RPBE gives delafossite CuLaO2 (remark: the highest polar mode's) a TO phonon at Γ of 559 cm⁻¹.
DFT (LDA) gives NaCl-type potassium iodide a TO phonon at Γ of 115 cm⁻¹. Experimentally, it has a zone-centre TO phonon of 103 cm⁻¹ (far-infrared spectroscopy).
HSE06+D3 gives TiS3 in P21/m (remark: the highest polar mode's) a TO phonon at Γ of 583 cm⁻¹.
DFT-HSE06 gives rock-salt RbCl in Fm-3m a TO phonon at Γ of 106 cm⁻¹. Measurements on RbCl (Fm-3m) find a zone-centre TO phonon of 120.5 cm⁻¹ (NaCl type, infrared absorption).
HSE06+D3 predicts that monoclinic CuO in C2/c (remark: the highest polar mode's) has a TO phonon at Γ of 561 cm⁻¹.
r2SCAN+rVV10 predicts that cesium hexafluorohafnate in P-3m1, #164 (remark: the highest polar mode's) has a TO phonon at Γ of 475 cm⁻¹.
DFT (LDA) gives rock salt lithium bromide in Fm-3m, #225 a TO phonon at Γ of 196 cm⁻¹. Experimentally, it has a zone-centre TO phonon of 170.9 cm⁻¹ (300 K).
DFT-r2SCAN predicts that Ca12Al14O33 in I-4 (remark: the highest polar mode's) has a TO phonon at Γ of 933 cm⁻¹.
AM05 predicts that rock-salt MgS in Fm-3m has a TO phonon at Γ of 238 cm⁻¹. As measured, it has a zone-centre TO phonon of 237 cm⁻¹ (NaCl type).
BLYP predicts that wulfenite (lead molybdate) (remark: the highest polar mode's) has a TO phonon at Γ of 731 cm⁻¹.
revPBE+D3 gives KNb3O8 in Cmcm (remark: the highest polar mode's) a TO phonon at Γ of 972 cm⁻¹.
revPBE+D3 predicts that Li2GeO3 in Cmc21 (remark: the highest polar mode's) has a TO phonon at Γ of 784 cm⁻¹.